First-principles data

Hf2SnGeO8 in Pmmm, neutral Hf vacancy (VHf) (site 2 of 3), vs. pure elements, 24 atoms/cell / DFT (PBEsol) / E_form 17.0 eV
ScZrNi2 in Fm-3m, neutral Sc on the Ni site (ScNi), vs. pure elements, 32 atoms/cell / r2SCAN meta-GGA (remark: doubtful) / E_form 2.4 eV